DFT results

Calculations on the recoil ejection of Cu from the surface of pristine Cu(111) after an uptake of 13.7 Cl atoms nm⁻² (momentum imparted along the outward normal to Cu lying 1.10 Å below the uppermost atom and held to the surface by 4 Cu-Cl bonds, 0.66 nm² surface cell at 0 K) with r²SCAN+rVV10 on r²SCAN geometries (remark: the same calculation in r2SCAN missed its lab check on differences between elements' cohesive energies) yield an energy required to fully detach neutral Cu without re-optimisation of any atomic positions of 5.43 eV.

Calculations on the recoil ejection of Br from the surface of HBr/Si(100) at a coverage of 6.8 HBr per nm² (starting from the clean p(2×2) buckled-dimer surface) (outward normal impulse on an outermost bromine atom bound to 1 surface silicon atom, 1.18 nm² simulation cell at 0 K) with PBEsol on r²SCAN geometries (remark: the same calculation in r2SCAN missed its lab check on differences between elements' cohesive energies) yield an energy required to fully detach neutral Br without re-optimisation of any atomic positions of 4.06 eV.